Computed values

aqueous oxidation of the Si-Si bond of SiH3-SiH3 (a cluster model of silicon) by H2O2 with H3O⁺, microsolvated by 3 additional waters, 1 M etchant with its components preassociated, oxidation in a single step; ωB97M-V/C-PCM//B3LYP-D4 (remark: this method missed its lab check); Gibbs free energy barrier at 25 °C (largest rise from the reactants or any preceding minimum) 127.5 kJ/mol; log₁₀(k_TST/s⁻¹) per bond (25 °C, [preassociated etchant] = 1 M) -9.5
aqueous cleavage of the Si-O bond of Si(OSiH3)F2-OSiH3 (a cluster model of SiO2) by water (helped by acetic acid), associative attack at 1 molar etchant, with 3 more water molecules included explicitly; r2SCAN-D4/SMD//B3LYP-D4 (remark: this method missed its lab check); Gibbs free energy barrier at 25 °C (largest rise from the reactants or any preceding minimum) 43.2 kJ/mol; log10(k_Eyring/s⁻¹) per bond at 25 °C with 1 mol/L etchant 5.2